Computed values

ωB97X-D3(BJ) gives gaseous AlMe3(AsH3)⁺ (doublet, cation of: (arsine)trimethylaluminium) a largest angle subtended at Al by two C atoms of 138 deg.